Calculated properties

AuGaSnS4 [I-4] | r2SCAN+SOC | CBM effective mass: 0.20 m0
NaAg3HfSe4 [P-43m] | SCAN | CBM effective mass: 0.27 m0
Ba2Ca2O2SeTe [P3m1] | SOGGA | CBM effective mass: 0.32 m0
Cu2ZnBr4 [P-42m] | GFN1-xTB (tight binding) | CBM effective mass: 0.53 m0
BeHgCdTe3 [Imm2] | GAM | CBM effective mass: 0.05 m0
Ba5Sb2OS [P4/mmm] | TASK | CBM effective mass: 0.31 m0
BaSe2S [P-421m] | PBEsol+D3 | CBM effective mass: 0.38 m0
CaZn2WO6 [R3] | GAM (remark: doubtful) | CBM effective mass: 1.71 m0
ScAlO3 [Pm-3m] | DFT (PBEsol) | CBM effective mass: 0.59 m0
Cs2SnCl5I [I4mm] | AM05 | CBM effective mass: 0.51 m0
ordered Na0.5Li1.5SrO2 [Cm] | mTASK | CBM effective mass: 0.84 m0
Al3P2As [P-4m2] | r2SCAN meta-GGA (remark: doubtful) | CBM effective mass: 0.34 m0